Simulation summary

DD-PBE0 on HSE06 geometries predicts that the Li-N pair (Li_Mg–N_O) in magnesium oxide (MgO) (q = +3, S = 1/2, approximate Cs symmetry) has an integrated spin density summed over all Li sites of 0.03 electrons, an integrated spin density summed over all Mg sites of 0.02 electrons, an integrated spin density summed over all N sites of 0.60 electrons and an integrated spin density summed over all O sites of 0.34 electrons.